1. Ta₂BaAs₂O₁₁ (space group R3̄m), +1.2% (112̄0) biaxial strain: r2SCAN meta-GGA (remark: doubtful: two programs disagree under PBEsol) shortest distance from O to its first shell of neighbours 1.652 Å
2. tetragonal WO₃ (space group P4/nmm), sheared by +4.5% between the [001] and [110] axes: HSE06 hybrid DFT (remark: doubtful: two programs disagree under PBEsol) shortest distance from O to its first shell of neighbours 1.725 Å
3. Mg3ZnO4 (space group C2/m): r2SCAN meta-GGA shortest distance from O to its first shell of neighbours 2.091 Å, longest distance from O to its first shell of neighbours 2.138 Å
4. Hf₂ZrCaO₇ (space group C2): HSE06 hybrid DFT shortest distance from O to its first shell of neighbours 1.943 Å, longest distance from O to its first shell of neighbours 2.352 Å
5. baddeleyite-type TiO₂: DFT (PBEsol) shortest distance from O to its first shell of neighbours 1.866 Å, longest distance from O to its first shell of neighbours 2.185 Å
6. CaSbO2Cl (space group P21/m): r2SCAN meta-GGA shortest distance from O to its first shell of neighbours 1.961 Å, longest distance from O to its first shell of neighbours 2.184 Å
7. V₂SrO₆ (space group C2/m): r2SCAN meta-GGA shortest distance from O to its first shell of neighbours 1.656 Å, longest distance from O to its first shell of neighbours 2.072 Å
8. NbAlO₄ (space group P2/c): r2SCAN meta-GGA shortest distance from O to its first shell of neighbours 1.880 Å, longest distance from O to its first shell of neighbours 2.151 Å